{"formula": "Bi3Te4", "sg": "R-3m", "case": "sheet, 2 layers", "xc": "LDA", "remark": "doubtful", "density of states within about 0.2 eV of the Fermi level [states/eV per atom]": 0.407}
{"formula": "(001) Zn5Rh6B surface", "sg": "Immm, No. 71", "case": "d_slab = 12.2 Å", "xc": "vdW-DF2", "density of states within about 0.2 eV of the Fermi level [states/eV per atom]": 0.617}
{"formula": "NiLaO6At", "sg": "P312, No. 149", "case": "neutral La self-interstitial (La(i)), 27-atom host supercell", "xc": "r2SCAN", "net spin moment of the cell [μB]": 3, "largest spin moment on one atom [μB]": 0.876}
{"formula": "Al2Ru", "sg": "I4/mmm, No. 139", "case": "Co substitutional on Al (Co(Al)), 1 out of 32", "xc": "PBEsol", "substitution energy [eV]": 1.69}
{"formula": "Sn3NbS8", "sg": "P3m1, No. 156", "xc": "LDA", "density of states within about 0.4 eV of the Fermi level [states/eV per atom]": 0.207}
{"formula": "Zn3AgLa4", "sg": "P4/mmm, No. 123", "case": "Zr substitutional on La (Zr(La)) (next to 4 Ag, 6 La and 4 Zn), 1 out of 16", "xc": "HSE03", "density of states within about 0.4 eV of the Fermi level [states/eV per atom]": 0.857}
{"formula": "GaTiF6", "sg": "R-3, No. 148", "case": "neutral Ga vacancy (V(Ga)), vs. pure elements, 32 atoms/cell", "xc": "PET-OMat-S (machine-learned potential)", "formation energy [eV]": 0.26}
{"formula": "W2InKO8", "sg": "P-3m1, No. 164", "case": "neutral interstitial H (H(i)), 36-atom host supercell", "xc": "HSE06", "largest shift of a host atom [Å]": 0.385}
{"formula": "Ca5In2", "sg": "C2/c", "xc": "r2SCAN", "lattice constant a [Å]": 10.77, "lattice constant b [Å]": 16.11, "lattice constant c [Å]": 7.241}
{"formula": "Mo2Ta4Zr2Si3Ge", "sg": "C2, No. 5", "xc": "r2SCAN", "formation energy [eV/atom]": -0.50}
{"formula": "(001) Ag8Cr surface", "sg": "I4/mmm, No. 139", "case": "d_slab = 6.1 Å", "xc": "r2SCAN", "spin polarisation near the Fermi level [%]": 16.00, "largest spin moment on one atom [μB]": 4.308}
{"formula": "Ti2MnS4", "sg": "C2/m, No. 12", "xc": "PET-OMat-S (machine-learned potential)", "volume [Å³/atom]": 17.1}